Computed values

Hf2TiC2 (C2/m), (001) surface, 17.6 Å film | r2SCAN+rVV10 (remark: doubtful: it includes the strain energy of another functional's geometry) | surface energy: 2.42 J/m²
monoclinic BiRuSb(010) surface (P2_1/c, no. 14), t_film = 6.8 Å | AM05 (remark: doubtful: it includes the strain energy of another functional's geometry) | surface energy: 1.07 J/m²
tetragonal Au3Ca2Sr(101) surface (P4/mmm, no. 123), t_film = 13.8 Å | rev-vdW-DF2 (remark: doubtful: it includes the strain energy of another functional's geometry) | surface energy: 0.92 J/m²
tetragonal ScLa2Ge2(100) surface (P4/mbm, no. 127), t_film = 11.2 Å | PBEsol | surface energy: 1.34 J/m²
tetragonal Al3Ru(100) surface (P4_2/mnm, no. 136), t_film = 9.7 Å | TM | surface energy: 2.40 J/m²
tetragonal AlCu2Co2(001) surface (I4/mmm, no. 139), t_film = 14.2 Å | LDA | surface energy: 2.14 J/m²
orthorhombic IrY2Si(010) surface (Amm2, no. 38), t_film = 6.2 Å | r2SCAN | surface energy: 1.43 J/m²
orthorhombic MoV(100) surface (Pmmn, no. 59), t_film = 9.2 Å | HSE06 (remark: doubtful: it includes the strain energy of another functional's geometry) | surface energy: 3.31 J/m²
XA-type CoFe2Si(110) surface, t_film = 5.9 Å | r2SCAN+rVV10 | surface energy: 2.62 J/m²
tetragonal Pd2ZrSc3(101) surface (P4/mmm, no. 123), t_film = 12.6 Å | PBEsol | surface energy: 1.70 J/m²
tetragonal Al2BaSi2(101) surface (I4/mmm, no. 139), t_film = 16.0 Å | LDA (remark: doubtful: it includes the strain energy of another functional's geometry) | surface energy: 0.92 J/m²
rhombohedral La2CaP(11-20) surface (R-3m, no. 166), t_film = 4.0 Å | HISS+SOC (remark: doubtful: it includes the strain energy of another functional's geometry) | surface energy: 0.79 J/m²
In5P3As2 (C2), (100) surface, 14.1 Å film | HSE06 (remark: doubtful: it includes the strain energy of another functional's geometry) | surface energy: 0.89 J/m²
Mg4In3 (P63/m), (0001) surface, 10.6 Å film | PBEsol | surface energy: 0.47 J/m²
orthorhombic Pt5Ti(100) surface (Cmmm, no. 65), t_film = 7.7 Å | PBEsol | surface energy: 2.47 J/m²
tetragonal Al2Pt5Mg(100) surface (I4/mmm, no. 139), t_film = 8.0 Å | MACE-MPA-0 (machine-learned potential) | surface energy: 1.52 J/m²